{"compound": "Y2Zn2Al", "space_group": "P4/mbm", "system": "(100) surface, 13.8 Å film", "method": "r²SCAN+rVV10", "electron work function [eV]": 3.0}
{"compound": "Ca2In2Bi3", "system": "(001) thin film, film thickness ca. 10 Å, {0001} surface in the underlying hexagonal setting, Tl substitution at the outermost In positions", "method": "HSE06", "DOS within ~0.2 eV of EF [states/eV per atom]": 0.315}
{"compound": "WCrCo2", "space_group": "P4/mmm", "system": "neutral C interstitial, 32-atom cell", "method": "HSE06", "DOS within ~0.4 eV of EF [states/eV per atom]": 0.437}
{"compound": "Fr5Br2I3(110) surface", "space_group": "C2/m, No. 12", "system": "15.2 Å thick", "method": "r2SCAN", "E_surf [J/m²]": 0.2}
{"compound": "RbMnSe2(100) surface", "space_group": "I-4m2, No. 119", "system": "5.9 Å thick", "method": "HSE06", "electron work function [eV]": 4.1}
{"compound": "PdPtGe", "space_group": "P3m1, No. 156", "method": "PBEsol", "V/N [Å³/atom]": 16}
{"compound": "Sn3Si7", "space_group": "Imm2, No. 44", "system": "Bi substitutional on Si (site 1 of 7), substituted fraction x = 1/21", "method": "HISS", "DOS within ~0.4 eV of EF [states/eV per atom]": 0.122}
{"compound": "SnSi5C3Ge3", "space_group": "Pmm2, No. 25", "method": "HSE06", "DOS within ~0.4 eV of EF [states/eV per atom]": 0.046}
{"compound": "PtAuAg2(110) surface", "space_group": "Pmm2, No. 25", "system": "4.6 Å thick", "method": "EAM (force field)", "E_surf [J/m²]": 1.2}
{"compound": "K2Ag2GeSe4", "space_group": "Fddd", "method": "r2SCAN", "formation energy [eV per atom]": -0.7}
{"compound": "Pb5SnS4Se2(10-10) surface", "space_group": "P-3m1, No. 164", "system": "3.6 Å thick", "method": "HSE06", "CBM depth below vacuum [eV]": 3.5}
{"compound": "CaPtPdIn", "space_group": "F-43m", "system": "(110) surface, 4.7 Å film", "method": "r²SCAN+SOC", "electron work function [eV]": 3.0}
{"compound": "MgCd2Hg2S5", "space_group": "I-4m2", "system": "Al substituting for Mg, 1 in 5", "method": "r2SCAN", "a [angstrom]": 4.148, "c-axis lattice parameter [angstrom]": 29.15, "avg. dopant–NN distance (4 neighbors) [angstrom]": 2.284, "change in cell volume per atom [%]": 0.129}
{"compound": "IrAl3(0001) surface", "space_group": "P6_3/mmc, No. 194", "system": "7.7 Å thick", "method": "HSE06", "DOS within ~0.2 eV of EF [states/eV per atom]": 0.543}
{"compound": "Nb2Co3Ag(010) surface", "space_group": "Ama2, No. 40", "system": "12.4 Å thick", "method": "PBEsol", "DOS within ~0.2 eV of EF [states/eV per atom]": 1.291}
{"compound": "CsYIn2Br6", "space_group": "R3, No. 146", "system": "I substitutional on Br (site 1 of 2), substituted fraction x = 1/18", "method": "PBEsol", "substitutional energy [eV]": 0.5}